When In substituting for P near the interface between Al₂O₃ and In-terminated InP(001) (7.8 Å into the InP from interface 2, the lower cation-terminated (001) face of InP against Al2O3, at a site bonded to 4 In) is calculated with HSE06 (remark: one site in one model; this method missed its lab check), the transition level above valence band of InP (+2/+1) is 0.36 eV, the transition level below conduction band of InP (+2/+1) is 0.96 eV, the transition level above valence band of amorphous Al2O3 (+2/+1) is 1.60 eV, the transition level below conduction band of amorphous Al2O3 (+2/+1) is 3.83 eV, the transition level above valence band of InP (+1/0) is 0.59 eV and the transition level below conduction band of InP (+1/0) is 0.73 eV.